How well do first-principles methods describe orthorhombic perovskite KCaCl3?

Formation energy
- calculated, r²SCAN+rVV10: -2.63 eV/atom
- calculated, r2SCAN: -2.572 eV/atom
- lab: -1244.3 kJ/mol, or -2.5793 eV/atom (formation enthalpy, orthorhombic, 298 K)

Density
- calculated, r²SCAN+rVV10: 2.21 g/cm³
- calculated, r2SCAN: 2.16 g/cm³
- lab: 2.155 g/cm³ (chlorocalcite, calculated from unit cell, X-ray)
- lab: 2.16 g/cm³ (chlorocalcite (orthorhombic))